Simulation summary

Q: What does PBEsol give for alpha-GeTe (R3m) (-3% biaxial strain in the (0001) plane, other dimensions held)?
A: The mean nearest-neighbour distance is 2.791 Å, the shortest bond length from Ge to its first coordination sphere is 2.791 Å and the maximum distance from Ge to its first-shell neighbors is 3.040 Å.